DFT results

| crystal | space group | system | method | barrier for electrons from InP by HSE06 at the most stable face [eV] | barrier for holes from InP by HSE06 at the most stable face [eV] | limiting barrier from InP by HSE06 [eV] |
|---|---|---|---|---|---|---|
| rhombohedral ordered In₀.₅Al₀.₅F₃(011̄2) surface | R3̄ | against: InP | band alignment (HSE06, as a correction to r²SCAN+rVV10) | -0.50 | 6.83 | -0.50 |